Simulation summary

ScInN2 [R-3m, rhombohedral], (11-20) surface plane, 4.9 Å thick film | PBEsol | surface energy 2.41 J/m²